amorphous InGaZnO<sub>4</sub> with a low mass density of 4.75 g cm⁻³, In atom (neighbours O at 2.00, 2.04, 2.06 and 2.32 Å; nearest metal Zn at 2.96 Å; 2.68 Å from the defect) at an O vacancy (charge +2; the missing O was bonded to 2 In and 1 Zn; nearest metals In at 2.5 Å, Zn at 2.6 Å, In at 2.7 Å, Ga at 3.3 Å and Ga at 3.6 Å); LAK ΔSCF on r²SCAN geometries (remark: not checked against measurements; a learned potential made the glass; the structure isn't a minimum in HSE06; includes a lasting rearrangement of the glass; without the cell's charged background, about 0.2 eV higher per unit of positive charge); In 3d binding energy relative to the average for indium in the defect-free film 0.80 eV
amorphous-phase In<sub>2</sub>O<sub>3</sub>, In atom (neighbours O at 2.05, 2.14, 2.15, 2.35 and 2.55 Å; H at 1.84 Å; nearest metal In at 3.18 Å; 1.84 Å from the defect) at interstitial H (charge -1; as H on metal; nearest metals In at 1.8 Å, In at 2.0 Å, In at 2.8 Å, In at 3.2 Å and In at 3.3 Å); r²SCAN ΔSCF (remark: not checked against measurements; a learned potential made the glass; usually not the lowest form at this charge; without the cell's charged background, about 0.2 eV higher per unit of positive charge); In 3d binding energy relative to the average for indium in the defect-free film -0.01 eV